First-principles data

formula	symmetry	method	volume per atom [Å³/atom]
NbTiPb2O6	#123	MACE-MPA-0 (machine-learned potential)	13.3